DFT results

When Re$_{Al}$ in Al$_7$BN$_8$ in Cm (atomically ordered alloy, substitution at the 4b Wyckoff site, 4 neighbouring N atoms, average site–N distance 1.90 Å) is calculated with r²SCAN, the minimum Re–N interatomic distance in charge state +4 is 1.78 Å, the displacement of Re from the lattice site in charge state +4 is 0.12 Å, the minimum Re–N interatomic distance in charge state +3 is 1.82 Å, the displacement of Re from the lattice site in charge state +3 is 0.13 Å, the minimum Re–N interatomic distance in charge state +2 is 1.90 Å and the displacement of Re from the lattice site in charge state +2 is 0.15 Å.
When Re$_{C}$ in silicon carbodiimide nitride in Aea2 is calculated with DD-RSH-CAM, the minimum Re–N interatomic distance in charge state -1 is 1.74 Å, the displacement of Re from the lattice site in charge state -1 is 1.16 Å, the minimum Re–N interatomic distance in charge state -3 is 1.73 Å, the displacement of Re from the lattice site in charge state -3 is 1.12 Å, the minimum Re–N interatomic distance in charge state -5 is 1.74 Å and the displacement of Re from the lattice site in charge state -5 is 1.09 Å.
When Re$_{Al}$ in ordered Sc$_{0.125}$Al$_{0.875}$N in Cm (ordered compound, not a random alloy, Wyckoff site 2a, 4 × N at d$_{avg}$ = 1.91 Å) is calculated with r²SCAN (remark: this charge state isn't settled), the minimum Re–N interatomic distance in charge state -2 is 2.09 Å, the displacement of Re from the lattice site in charge state -2 is 0.39 Å, the minimum Re–N interatomic distance in charge state -3 is 2.11 Å and the displacement of Re from the lattice site in charge state -3 is 0.44 Å.